## BVSi2 [R3m]
MACE-MPA-0 (machine-learned potential) results
remark: without LO-TO splitting
highest zone-center phonon: 512 cm⁻¹

## MoVTaC3 [P3m1]
MACE-MPA-0 (machine-learned potential) results
remark: without LO-TO splitting
highest zone-center phonon: 616 cm⁻¹